trigonal NbCrN$_2$ (space group P3m1, #156) was studied in MS2, where its magnetic moment equals 0.4 μB/atom.